First-principles data

crystal & symmetry & case & functional & remark & result & measured \\
\hline
indium monobismuthide(100) slab & P4/nmm & 12.2 Å film & PBE & doubtful: it includes the strain energy of another functional's geometry & surface energy 0.4 J/m2 & - \\
C1 N1 Nb1 W1(11$\bar{2}$0) slab & P3m1 & 4.4 Å film & BLYP & - & density of electronic states g(E) within roughly 0.2 eV on either side of the Fermi level 0.848 states/eV per atom & - \\
alpha-cristobalite GeO2 & P41212 & (001) surface, 9.0 Å film & LDA & - & IP 8.2 eV & - \\
ordered W$_{0.5}$Mo$_{0.5}$Si$_{2}$ & Cmmm & - & PBEsol & - & lowest zone-center optical phonon frequency (negative if imaginary) 175.0 cm-1 & - \\
magnesium metatitanate & - & (0001) film, about 9 Å thick, with Ge for the outermost Ti & rev-vdW-DF2 & - & electron affinity (EA) 4.1 eV & - \\
monoclinic zirconium oxide(001) slab & - & 5.3 Å film & PBEsol & doubtful: it includes the strain energy of another functional's geometry & surface energy 1.3 J/m2 & ZrO2 (monoclinic, P21/c): mean surface energy 3.4 J/m² (surface enthalpy, anhydrous surface, averaged over facets, calorimetry on nanoparticles) \\
AlB2-type yttrium diboride & P6/mmm & N-on-B substitution (N$_{\mathrm{B}}$), under -1% of biaxial strain in the (0001) plane, 1 in 16 & LDA & doubtful: it includes the strain energy of another functional's geometry & substitution energy -0.4 eV & - \\
trilithium arsenide & P6/mmm & - & PBE+D3(BJ) & - & calculated widest band gap in the vicinity of the Fermi level 0.941 eV; calculated occupied-unoccupied gap 0.941 eV & - \\
ordered Mg$_{0.25}$Cd$_{0.25}$Zn$_{0.5}$O(010) slab & Amm2 & 4.0 Å film & PET-MAD-S 1.6 (machine-learned potential) & - & surface energy 2.9 J/m2 & - \\
ordered Sc$_{0.5}$Ga$_{0.5}$N(10$\bar{1}$0) slab & R$\bar{3}$m & 4.5 Å film & LDA & - & IP 3.3 eV & - \\
Cd2 Cl6 Mg1 & P$\bar{3}$1m & sheet, 2 layers & r2SCAN+D3(BJ) & - & average nearest-neighbor distance 2.540 Å; thickness between the outermost atoms 8.746 Å; mean interlayer d-spacing 5.900 Å & - \\
NaLi2N3C3O3 & Cm & - & PBEsol & - & electron effective mass m* 0.68 m₀ & - \\
ordered PtS$_{0.5}$Te$_{0.5}$ & R3m & sheet, 1 layer & PBE+D3(BJ) & doubtful & work function φ 4.5 eV & - \\
Al4 Ti1 W1(010) slab & Amm2 & 3.9 Å film & PET-OMat-S (machine-learned potential) & - & surface energy 1.7 J/m2 & - \\
Cu1 In1 S1 Se1(010) slab & Cc & 4.1 Å film & PBE & - & IP 5.4 eV & - \\
Ge1 Sb2 Se2 Te2 & R3m & sheet, 1 layer & LDA & doubtful: it includes the strain energy of another functional's geometry & formation energy per atom -0.1 eV atom⁻¹ & - \\